Computed values

free-standing (110) slab of tetragonal (P42/nmc) HfO2 with 3 cation layers, indices based on a 3.6 × 3.6 × 5.2 Å unit cell, bare surfaces / HSE06 on r2SCAN+rVV10 geometries (remark: not checked against measurements; the film left that phase as it relaxed, and what it became depends on the search; the k-mesh can miss a band edge) / ionization energy averaged over both surfaces: 8.32 eV / mean electron affinity of the two faces: 2.59 eV / calculated energy gap (counting any surface states): 5.73 eV